{"formula": "anatase O₂Ti", "xc": "r²SCAN", "remark": "the highest polar mode's", "TO phonon at Γ [cm⁻¹]": 424}